DFT results

compound & system & method & remark & adsorption energy, negative when adsorption is favourable [eV] \\
\hline
InCl3 adsorbed on amorphous Al2O3 with 7.2 OH per nm² & coverage 0.90 per nm², intact & rev-vdW-DF2//r²SCAN+rVV10 & not checked against measurements; one small patch, and a learned potential made the glass; counts from the monomer, though the vapour can be largely dimers; the surface is metastable, as it has a lower form; a bond of the surface opens & -1.96 \\
MoF$_6$ on the Ru(0001) surface covered by one monolayer of H occupying fcc threefold hollows & molecular adsorbate, areal density 0.99 nm⁻² & r²SCAN+rVV10 in VASP & not checked against measurements & -0.59 \\